DFT results

Formula & Symmetry & System & Functional & Remark & Result \\
\hline
CoNi$_2$Al$_2$ & R$\bar{3}$m & - & EAM (force field) & - & bulk modulus 156 GPa \\
NbMoNi$_2$Al$_4$ & P$\bar{4}$m2 & Mo$_{\mathrm{Al}}^{×}$ (next to 4 Al, 2 Mo, 2 Nb and 4 Ni), 32-atom cell, chemical potentials of the pure elements & BEEF-vdW & doubtful: it includes the strain energy of another functional's geometry & E$_f$ 0.77 eV \\
IrAl$_5$ & I4/mcm & H$_{\mathrm{i}}^{×}$, 24-site supercell & HSEsol & - & density of electronic states g(E) within roughly 0.4 eV on either side of the Fermi level 0.193 states/eV per atom \\
Mg$_3$La$_3$Pt$_2$Pd & P$\bar{6}$2m & - & r²SCAN & - & volume 23.7 Å³/atom \\
U4Re7Si6 & Im-3m & neutral U vacancy, 34-atom cell & HSE06 & - & density of electronic states g(E) within roughly 0.4 eV on either side of the Fermi level 0.513 states/eV per atom \\
SrNiO3 & P63mc & (10-10) surface, 4.6 Å film & LDA+U & doubtful: it includes the strain energy of another functional's geometry & surface energy γ 0.94 J m-2 \\
TiVFeCo & F$\bar{4}$3m & - & SevenNet-0 (machine-learned potential) & - & formation enthalpy -0.30 eV/atom \\
Mg$_2$Pb$_3$S$_3$Se$_2$ & Cm & V$_{\mathrm{Pb}}^{×}$ (site 1 of 3), 30-site supercell & MS2 & - & calculated largest energy gap near the Fermi level 0.888 eV; calculated electronic gap between occupied and empty levels 0.000 eV \\
NiBiTe & P3m1 & (11-20) surface, 4.0 Å film & SevenNet-l3i5 (machine-learned potential) & - & surface energy γ 0.35 J m-2 \\
YZn$_2$Ga & P6$_3$/mmc & - & PBEsol & - & C33 113.9 GPa; C44 57.24 GPa; Poisson's ratio (Voigt–Reuss–Hill average) 0.274; speed of sound (longitudinal, polycrystalline) 4.563 km/s; v$_t$ (polycrystal) 2.547 km/s; Debye temperature derived from elastic moduli 322.0 K \\
MgScCu$_4$ & F$\bar{4}$3m & Ag$_{\mathrm{Mg}}$, doped with 25% silver & r2SCAN+SOC & - & density of electronic states g(E) within roughly 0.4 eV on either side of the Fermi level 0.494 states/eV per atom \\
Hg2ZnTe3 & P3m1 & - & PBEsol & - & calculated electronic gap between occupied and empty levels 0.000 eV \\